First-principles data

With r²SCAN, we obtain for the oxygen interstitial (Oᵢ) in trigonal Nb₂N (P3̄1m) (most stable position, O coordination: 6 Nb + 2 N) a d_min(O-Nb) of 2.21 angstrom, a d_min(O-N) of 2.61 angstrom and a distance between the O atom and the closest Nb site of the perfect lattice of 2.17 angstrom.